Task: estimate the optB86b-vdW on r²SCAN geometries result for an Ir substitutional on N in molybdenum mononitride in Pnma (rich limits from the elemental reference phases or the onset of spontaneous vacancy formation, neglecting secondary compound phases) (remark: not checked against measurements; the perfect host can distort, which makes this less sure).
Answer: dissolution energy of Ir from bulk Ir (Mo-rich) 5.39 eV and dissolution energy of Ir from bulk Ir (N-rich) 6.47 eV

Q: What does HSE06 on r²SCAN geometries give for amorphous La<sub>2</sub>O<sub>3</sub> with one added Zn atom (charge state q = 0, lowest-energy site per supercell, averaged over supercells) (remark: not checked against measurements; a learned potential made the glass; charge or spin leaves the guest in some cells; the glass settled further in some cells)?
A: The solution energy relative to an isolated Zn atom is 0.17 eV.

Task: estimate the r²SCAN result for a Mg substitutional on Ni in trinickel silicide in Pm-3m (rich limits from the elemental reference phases or the onset of spontaneous vacancy formation, neglecting secondary compound phases) (remark: not checked against measurements).
Answer: dissolution energy of Mg from bulk Mg (Ni-rich) 0.88 eV and dissolution energy of Mg from bulk Mg (Si-rich) 0.30 eV

Task: estimate the optB86b-vdW on r²SCAN geometries result for a Re substitutional on Mo in dimolybdenum nitride in I4<sub>1</sub>/amd (remark: not checked against measurements; the host's order may not be its lowest; the perfect host can distort, which makes this less sure; may not be converged with the cell's size).
Answer: solution energy of Re relative to bulk Re and bulk Mo 0.68 eV

Task: estimate the rev-vdW-DF2 on r²SCAN+rVV10 geometries result for one H2O molecule in BSG oxide with a 4:15 B-to-Si atomic ratio (simulation cell Si<sub>30</sub>B<sub>8</sub>O<sub>72</sub>) (lowest-energy solute site in one amorphous cell, centred 2.08 Å from the nearest atom of the solute-free host, minimum solute–host separation r(O–B) = 1.71 Å) (remark: not checked against measurements; the glass is a bond-switching model).
Answer: energy of solution from the gas phase (negative if energetically favourable) -0.48 eV

Task: estimate the PBEsol on r²SCAN geometries result for a Zn substitutional on Nb in niobium carbide in Fm-3m (remark: not checked against measurements; the ideal crystal is unstable in this method).
Answer: solution energy of Zn relative to bulk Zn and bulk Nb 4.13 eV

Q: What does HSE06 on r²SCAN geometries give for amorphous HfAl<sub>2</sub>O<sub>5</sub> with one added Ni atom (defect charge +2, E<sub>F</sub> at mid-gap, mean over cells (lowest-energy site in each)) (remark: not checked against measurements; a learned potential made the glass; the glass settled further in some cells)?
A: The solution energy relative to an isolated Ni atom is -3.58 eV.

Q: What does PBEsol on r²SCAN geometries give for a Li substitutional on vanadium in divanadium nitride in P-31m (remark: not checked against measurements)?
A: The solution energy of Li relative to bulk Li and bulk V is 1.35 eV.

Q: What does r²SCAN give for a Sb substitutional on Si in niobium disilicide in P6<sub>2</sub>22 (rich limits from the elemental reference phases or the onset of spontaneous vacancy formation, neglecting secondary compound phases) (remark: not checked against measurements)?
A: The dissolution energy of Sb from bulk Sb (Nb-rich) is 0.71 eV and the dissolution energy of Sb from bulk Sb (Si-rich) is 1.51 eV.

Task: estimate the r²SCAN result for Cr on Nb's site in Nb2N in P-31m (rich limits set by the pure elements or spontaneous vacancies, ignoring other compounds) (remark: not checked against measurements).
Answer: dissolution energy of Cr from bulk Cr (Nb-rich) 1.48 eV and dissolution energy of Cr from bulk Cr (N-rich) -0.10 eV

Task: estimate the PBEsol on r²SCAN geometries result for an Os substitutional in hafnium in P6<sub>3</sub>/mmc (remark: not checked against measurements).
Answer: dissolution energy of Os, referenced to bulk Os 0.36 eV

Q: What does r²SCAN+rVV10 give for one N2 molecule in amorphous HfAl2O5 (at one cell's lowest site, centred 0.73 Å from the nearest atom of the undisturbed glass, closest contact N to Hf 2.30 Å) (remark: not checked against measurements; a learned potential made the glass; bonds of the glass change; for the intact gas, which may also react with the glass; counted from a lower form of the glass)?
A: The energy of solution from the gas phase (negative if energetically favourable) is 1.74 eV and the change in zero-point energy on dissolution is 0.08 eV.

Task: estimate the r²SCAN result for an Ir substitutional on Ni in dinickel silicide in Pnma (most favorable crystallographically distinct site) (remark: not checked against measurements).
Answer: solution energy of Ir relative to bulk Ir and bulk Ni 0.01 eV

Task: estimate the PBEsol on r²SCAN geometries result for Al on Si's site in TiSi in Pnma (remark: not checked against measurements).
Answer: solution energy of Al relative to bulk Al and bulk Si 1.08 eV

Task: estimate the optB86b-vdW on r²SCAN geometries result for a Ta substitutional on Nb in Nb<sub>4</sub>N<sub>3</sub> in I4/mmm (most stable of the symmetry-inequivalent sites, chemical-potential limits from the pure elements or the onset of spontaneous vacancies, other compounds neglected) (remark: not checked against measurements).
Answer: dissolution energy of Ta from bulk Ta (Nb-rich) 0.06 eV and dissolution energy of Ta from bulk Ta (N-rich) -1.95 eV

Q: What does r²SCAN+rVV10 on r²SCAN geometries give for amorphous GeSe with one added Al atom (defect charge +1, E<sub>F</sub> at mid-gap, mean over cells (lowest-energy site in each)) (remark: not checked against measurements; a learned potential made the glass)?
A: The dissolution energy relative to bulk Al is -1.14 eV and the solution energy relative to an isolated Al atom is -4.88 eV.

Task: estimate the optB86b-vdW on r²SCAN geometries result for an Au substitutional on Ti in titanium disilicide in Cmcm (rich limits from the elemental reference phases or the onset of spontaneous vacancy formation, neglecting secondary compound phases) (remark: not checked against measurements).
Answer: dissolution energy of Au from bulk Au (Ti-rich) 4.31 eV and dissolution energy of Au from bulk Au (Si-rich) 2.61 eV

Q: What does PBEsol on r²SCAN geometries give for a Mn substitutional on N in tantalum nitride in P-62m (rich limits from the elemental reference phases or the onset of spontaneous vacancy formation, neglecting secondary compound phases) (remark: not checked against measurements; may not be converged with the cell's size)?
A: The dissolution energy of Mn from bulk Mn (Ta-rich) is 4.21 eV and the dissolution energy of Mn from bulk Mn (N-rich) is 6.90 eV.

Q: What does r²SCAN on r²SCAN+rVV10 geometries give for one N2 molecule in amorphous Y<sub>2</sub>O<sub>3</sub> network (lowest-energy solute site in one amorphous cell, centred 2.06 Å from the nearest atom of the solute-free host, minimum solute–host separation r(N–O) = 2.49 Å) (remark: not checked against measurements; a learned potential made the glass; bonds of the glass change)?
A: The energy of solution from the gas phase (negative if energetically favourable) is 1.30 eV.

Q: What does r²SCAN give for Ir on Al's site in OsAl in Pm-3m (rich limits set by the pure elements or spontaneous vacancies, ignoring other compounds) (remark: not checked against measurements)?
A: The dissolution energy of Ir from bulk Ir (Os-rich) is 1.20 eV and the dissolution energy of Ir from bulk Ir (Al-rich) is 2.09 eV.

Q: What does HSE06 on r²SCAN geometries give for amorphous Al<sub>3</sub>O<sub>3</sub>N with one added La atom (defect charge +3, E<sub>F</sub> at mid-gap, mean over cells (lowest-energy site in each)) (remark: not checked against measurements; a learned potential made the glass)?
A: The solution energy relative to an isolated La atom is -6.51 eV.

Task: estimate the HSE06 on r²SCAN geometries result for an extra Ge atom in amorphous phosphosilicate with eight Si per P (charge state q = 0, lowest-energy site per supercell, averaged over supercells) (remark: not checked against measurements; the glass is a bond-switching model).
Answer: solution energy relative to an isolated Ge atom -1.92 eV

Q: What does RPBE on rescaled r²SCAN geometries give for interstitial I in Mo in Im-3m (most stable site, I next to 9 Mo, host Mo displaced off the lattice sites, I taken from I2 gas) (remark: not checked against measurements; the small cell strains the interstitial, raising its energy)?
A: The solution energy without ZPE correction is 10.65 eV and the impurity solution energy after r2SCAN zero-point correction is 10.68 eV.

Q: What does RPBE on r²SCAN geometries give for amorphous Ru<sub>70</sub>Ta<sub>30</sub> with one added Au atom (relaxed from the largest voids, site-averaged) (remark: not checked against measurements; a learned potential made the glass)?
A: The dissolution energy relative to bulk Au is 0.54 eV and the solution energy at the easiest hop's saddle against bulk Au is 2.38 eV.

Task: estimate the PBEsol on r²SCAN geometries result for a Ca substitutional on Ti in pentatitanium trisilicide in P6<sub>3</sub>/mcm (most stable of the symmetry-inequivalent sites, chemical-potential limits from the pure elements or the onset of spontaneous vacancies, other compounds neglected) (remark: not checked against measurements).
Answer: dissolution energy of Ca from bulk Ca (Ti-rich) 1.99 eV and dissolution energy of Ca from bulk Ca (Si-rich) 0.65 eV

Q: What does RPBE on rescaled r²SCAN geometries give for the bound Br–vacancy pair, with the vacancy on the Ta site, in tantalum carbide in Fm-3m (Br at Ta vacancy, 5 Ta and 9 C neighbours, host C displaced off lattice sites, vacancy formation included, Br from HBr releasing H<sub>2</sub>, elemental Ta reference) (remark: not checked against measurements)?
A: The solution energy without ZPE correction is 9.46 eV and the impurity solution energy after r2SCAN zero-point correction is 9.48 eV.

Task: estimate the RPBE on r²SCAN geometries result for interstitial Cd in Ta2C in P-3m1 (remark: not checked against measurements; it pushes an atom of C off its site).
Answer: dissolution energy of Cd, referenced to bulk Cd 8.51 eV

Task: estimate the RPBE on r²SCAN geometries result for a La substitutional on Al in nickel monoaluminide in Pm-3m (remark: not checked against measurements).
Answer: solution energy of La relative to bulk La and bulk Al 3.56 eV

Task: estimate the r²SCAN+rVV10 result for one triplet O2 molecule in amorphous As<sub>2</sub>Se<sub>3</sub> network (lowest-energy solute site in one amorphous cell, centred 3.28 Å from the nearest atom of the solute-free host, minimum solute–host separation r(O–Se) = 3.31 Å) (remark: not checked against measurements; a learned potential made the glass; the search can miss sites where the gas takes an electron or reacts).
Answer: energy of solution from the gas phase (negative if energetically favourable) -0.23 eV and change in zero-point energy on dissolution 0.02 eV

Task: estimate the rev-vdW-DF2 on r²SCAN+rVV10 geometries result for one H2O molecule in amorphous LaAlO<sub>3</sub> network (lowest-energy solute site in one amorphous cell, centred 2.28 Å from the nearest atom of the solute-free host, minimum solute–host separation r(H–O) = 1.51 Å) (remark: not checked against measurements; a learned potential made the glass; for the intact gas, which may also react with the glass; a structure isn't fully relaxed).
Answer: energy of solution from the gas phase (negative if energetically favourable) -1.00 eV

Q: What does optB86b-vdW on r²SCAN geometries give for a Cd substitutional on C in tungsten carbide in P-6m2 (remark: not checked against measurements)?
A: The heat of solution of cadmium (references: bulk Cd, diamond-phase carbon) is 10.94 eV.

Q: What does r²SCAN give for an interstitial Os atom in ditantalum nitride in P-31m (remark: not checked against measurements)?
A: The dissolution energy of Os, referenced to bulk Os is 6.18 eV.